Q: What does rev-vdW-DF2 give for Ti(N(CH3)2)3 adsorbed on N/Ti-terminated TiN(100) (remark: this method missed its lab check)?
A: The formation energy referenced to solid Ti and gas-phase CH4, NH3 and H2 is 2.24 eV.

Task: estimate the rev-vdW-DF2 result for CH3NCH adsorbed on Si/Ti-terminated C54-TiSi2(131) (axes a < b < c) (remark: this method missed its lab check).
Answer: formation energy taking CH4(g), NH3(g) and H2(g) as reference states 1.23 eV

Q: What does RPBE//rev-vdW-DF2 give for CHNH2 adsorbed on Si-terminated HfSi(210) (axes b < c < a) (remark: the same calculation in rev-vdW-DF2 missed its lab check)?
A: The formation energy taking CH4(g), NH3(g) and H2(g) as reference states is 1.40 eV.

Task: estimate the r²SCAN result for N_O in amorphous In-Ga-Zn-O (In:Ga:Zn = 3:2:1) (EF = EC, μ = ½E(N2) and ½E(O2), site with original d(O–Ga) = 1.82 Å, d(O–Zn) = 1.88 Å, d(O–In) = 2.14 Å) (remark: a learned potential made the glass; not checked against measurements, and a related check on crystals missed; one site in one model).
Answer: charged-state formation energy (q = +1) 4.30 eV and charged-state formation energy (q = -1) 4.51 eV

Task: estimate the HSE06 (relaxed in HSE06) result for interstitial F in amorphous In-Ga-Zn-O with an In:Ga:Zn atomic ratio of 1:3:6 (site occupied as fluoride at defect charge -1, F bound 1.95 Å from Ga and 2.02 Å from Zn, electron chemical potential at the CBM, ½F2 reference state) (remark: a learned potential made the glass; not checked against measurements; one site in one model).
Answer: charged-state formation energy (q = -1) -3.74 eV

Q: What does rev-vdW-DF2 give for MoF2(ads) on F-precovered Mo(110) with an F areal density of 3.6 × 10^14 cm⁻² (lateral cell area: 1.12 nm²) (remark: this method missed its lab check on clean surfaces)?
A: The formation energy referenced to solid Mo and gas-phase HF and H2 is -1.97 eV and the change in adsorbate binding energy from the clean surface (positive = weakened, negative = strengthened) is -0.05 eV.

Task: estimate the optB88-vdW//rev-vdW-DF2 result for HfH adsorbed on Hf/N-terminated HfN(100) (remark: the same calculation in rev-vdW-DF2 missed its lab check).
Answer: reaction energy for formation from Hf(s) and H2(g) 1.11 eV

Q: What does optB88-vdW//rev-vdW-DF2 give for P2 adsorbed on Al-terminated Al3Ta(110) (remark: the same calculation in rev-vdW-DF2 missed its lab check)?
A: The formation energy ΔEf with respect to gaseous PH3 and H2 is -2.06 eV.

Q: What does rev-vdW-DF2 give for CH2CC adsorbed on Rh(211) (remark: this method missed its lab check)?
A: The formation energy ΔEf with respect to gaseous CH4 and H2 is 2.50 eV.

Q: What does optB88-vdW//rev-vdW-DF2 give for SiH2CH3 surface species on a NiSi2(111) slab with silicon termination (remark: the same calculation in rev-vdW-DF2 missed its lab check)?
A: The formation energy taking CH4(g), SiH4(g) and H2(g) as reference states is -0.53 eV.

Q: What does rev-vdW-DF2 give for SiH2CH3 adsorbed on the F-precovered (14.5 nm⁻²), Si-terminated (112) surface of tetragonal MoSi2 (lateral cell area: 1.24 nm²) (remark: this method missed its lab check on clean surfaces; the surface itself rearranges; the layer has a lower arrangement that the search missed; may include a further rebuilding of the surface)?
A: The formation energy taking CH4(g), SiH4(g) and H2(g) as reference states is 0.24 eV and the change in adsorbate binding energy from the clean surface (positive = weakened, negative = strengthened) is 0.86 eV.

Q: What does DD-PBE0 give for an interstitial O2 molecule in amorphous In-Ga-Zn oxide (In:Ga:Zn = 2:1:3) (at a site beside a void where it rests at charge 0 as a triplet O2 molecule, with O bonded to Zn at 2.39 Å, and O bonded to Zn at 2.20 Å, Zn at 2.35 Å, Fermi level at the conduction band minimum, against O2 gas) (remark: a learned potential made the glass; not checked against measurements, and a related check on crystals missed; without dispersion; one site in one model)?
A: The charged-state formation energy (q = 0) is 1.56 eV, the charged-state formation energy (q = -1) is 0.54 eV and the charged-state formation energy (q = -2) is -0.53 eV.

Q: What does HSE06 give for F-doped amorphous In-Zn-O (one F_O, In:Zn = 5:1) (O site, host d(O–In) = 2.08, 2.17, 2.28, 2.29 Å, EF = E_CBM, μ = ½E(F2) and ½E(O2)) (remark: a learned potential made the glass; not checked against measurements; one site in one model; in a larger cell the conduction band may take its electrons)?
A: The charged-state formation energy (q = -1) is -0.12 eV.

Task: estimate the rev-vdW-DF2 result for N(CH3)2 adsorbed on Si-terminated TiSi(210) (axes b < c < a) (remark: this method missed its lab check).
Answer: formation energy taking CH4(g), NH3(g) and H2(g) as reference states 1.04 eV

Q: What does r2SCAN+rVV10//rev-vdW-DF2 give for AlCl2 adsorbed on the Ru(0001) surface (remark: the same calculation in rev-vdW-DF2 missed its lab check; some starts fell apart, so it may be short-lived)?
A: The formation energy referenced to solid Al and gas-phase HCl and H2 is -4.24 eV.

Q: What does optB88-vdW//rev-vdW-DF2 give for (CH3)3CN surface species on a Mo5Si3(110) slab with silicon termination (remark: the same calculation in rev-vdW-DF2 missed its lab check)?
A: The formation energy taking CH4(g), NH3(g) and H2(g) as reference states is 1.35 eV.